Computed values

Crystal	System	Method	Remark	Result
Si (elemental silicon)	substitutional C atom next to the vacancy, charge -1, Cs symmetry, local vibrational mode: the highest of 2	r²SCAN	-	harmonic vibrational frequency 785 1/cm; vibrational wavenumber in the harmonic approximation using a cell with 64 sites and a single k point 775 1/cm; vibrational frequency in the harmonic approximation with the defect's C labelled as ¹³C rather than ¹²C 760 1/cm
α-cristobalite SiO2(101) with 4.9 single silanols per nm²	band of the O-H stretch of weakly hydrogen-bonded OH bonded to Si (the higher in wavenumber of 2 such; 4 modes per cell) at the reacting site after the step O-H* + MoOCl4 → O-MoOCl3* + HCl, 1.6 nm² cell	PBEsol	such values missed their lab check in r2SCAN+rVV10; the product may have lower forms	intensity-weighted ⟨ν̃_harm⟩ 3593 1/cm